Computed values

[r²SCAN+rVV10] a C dangling bond (backed by three Si) near the interface of SiO2 on 4H-SiC(1-100), 1.2 Å into the 4H-SiC from interface 2, total charge 0, reaction: C• + H2 → C-H + H (remark: one path at one site in one model; the same calculation in HSE06 missed its lab check): E_IS − E(DB⁰) − E(H₂, gas) = -0.10 eV, saddle-point energy relative to the neutral dangling bond and H₂ at infinite separation = 0.61 eV, final-state energy relative to the isolated neutral dangling bond and gas-phase H₂ = 0.12 eV, energy of the separated products relative to the separated reactants = 0.25 eV